Simulation summary

At the r2SCAN level, Ag3MnP2O8 (space group P-1) shows a largest spin moment on one atom of 3.464 μB.
According to PBEsol, Au5Cu3 (space group P4/mmm) has a bulk modulus of 171 GPa.